DFT results

formula; space group; method; computed Eg^dir − Eg (optimally tuned hybrid) [eV]
HBTeO4; P1; an optimally tuned hybrid (PBE-based, with a spin-orbit correction); 0.24